DFT results

- B2Co9Ge4(110) slab (space group No. 121): DFT (r2SCAN) energy of oxygen adsorption with the regularized-restored SCAN (r²SCAN) functional -0.24 eV, energy of nitrogen adsorption with the regularized-restored SCAN (r²SCAN) functional -0.34 eV, r2SCAN-calculated ΔΔE_ads(N − O) -0.101 eV
- GeKTe5Tl (space group No. 140): DFT (r2SCAN) average volume per atom 34.1 A^3/atom
- K2C2 (potassium carbide) (space group No. 142), (111) facet: DFT (r2SCAN) surface energy γ 0.27 J/m²
- NbPd2Te3 (niobium palladium telluride) (space group No. 11): vdW-DF-cx mass density 8.05 g/cm3, energy above the convex hull of competing phases 4 meV atom⁻¹, DOS(EF) 0.53 per eV per atom
- Cu3NbSe2Te2 (space group No. 35): r²SCAN+rVV10 ΔHf -0.45 eV/atom
- LaScNi2Si2 (lanthanum scandium nickel silicide) (space group No. 164): DFT (r2SCAN) average volume per atom 17.5 A^3/atom
- La3Te2S (space group P-3m1): r²SCAN+rVV10 compression modulus 67 GPa
- AgMg2InSe4 (space group Cm), interstitial H: the study of a defect (r²SCAN+rVV10, against HSE06's band edges) mid-gap defect formation energy in the most favourable chemical-potential limit 1.26 eV